{"compound": "dysprosium oxide (110) on tin selenide (010) (Cmcm)", "method": "r2SCAN+rVV10 with HSE06 band edges", "remark": "4f levels left out", "E_v(film) - E_v(substrate) [eV]": -2.77, "E_c(film) - E_c(substrate) [eV]": 2.23}
{"compound": "zinc (0001) bonded to niobium disilicide (11−21)", "method": "r2SCAN+rVV10", "work of separation W_sep [J/m^2]": 2.29, "wetting angle [degrees]": 0, "interfacial separation [Å]": 1.86}
{"compound": "AlGaAs2 (112) [zincblende (110)] grown on molybdenum diselenide (0001)", "method": "r2SCAN+rVV10", "work of separation W_sep [J/m^2]": 0.26, "smallest cross-interface atomic separation [Å]": 3.51, "interface dipole potential [eV]": -0.03}
{"compound": "boron arsenide (110) on lutetium titanate (110)", "method": "r2SCAN+rVV10 with HSE06 band edges", "E_v(film) - E_v(substrate) [eV]": 3.30, "E_c(film) - E_c(substrate) [eV]": 0.78}
{"compound": "germanium (111) with a ZrVSi overlayer", "method": "r2SCAN", "interface energy [J/m^2]": 0.60}
{"compound": "germanium monosulfide/indium monoselenide vdW heterojunction", "method": "HSE06 with r2SCAN's spin-orbit shift", "computed band gap of the bottom layer [eV]": 2.388, "computed band gap of the top layer [eV]": 2.380}
{"compound": "P in the Au matrix (T = 450 K)", "method": "r2SCAN", "ΔG_seg at grain boundaries [eV]": -0.723, "lowest site segregation energy ΔE_seg [eV]": -0.772, "solute misfit volume [Å^3]": 2.147}
{"compound": "I-42d CuPN2(110) on Fm-3m Ar(111)", "method": "r2SCAN+rVV10", "work of separation W_sep [J/m^2]": 0.17, "smallest cross-interface atomic separation [Å]": 3.34, "interface dipole potential [eV]": 0.24}
{"compound": "CuAu (101) bonded to Sn-terminated strontium stannate (010)", "method": "r2SCAN+rVV10 with HSE06 band edges", "E_c − E_F at the interface [eV]": 1.15}
{"compound": "gallium nitride with an a-Si0.8Ta0.2O2.1 overlayer", "method": "dielectric-dependent PBE0", "remark": "a learned potential made the glass", "computed gate dielectric bandgap [eV]": 8.244}
{"compound": "P63/mmc Zr(10-11) on Pnma SrIn2O4(100)", "method": "r2SCAN+rVV10", "smallest cross-interface atomic separation [Å]": 2.04, "interface dipole potential [eV]": 0.33}
{"compound": "rhodium (111) bonded to calcium oxide (001)", "method": "r2SCAN+rVV10", "interfacial separation [Å]": 2.51}
{"compound": "zirconium disilicide (001)/copper scandium oxide (10-10)", "method": "r2SCAN+rVV10 with HSE06 band edges", "remark": "this method failed a lab check: a barrier's change between two metals on one substrate", "E_c − E_F at the interface [eV]": 1.25, "E_F − E_v at the interface [eV]": 2.40}
{"compound": "PrMg (111) grown on gallium fluoride (0001)", "method": "r2SCAN+rVV10", "smallest cross-interface atomic separation [Å]": 2.03, "interface dipole potential [eV]": -3.52}
{"compound": "AlGaN2 (10-10) with an YIn overlayer", "method": "r2SCAN", "interface energy [J/m^2]": 0.11}
{"compound": "platinum disulfide/PtSSe vdW heterojunction", "method": "r2SCAN+rVV10 with HSE06 band edges", "remark": "this method failed a lab check: barrier for holes", "E_v(bottom layer) - E_v(top layer) [eV]": 0.799}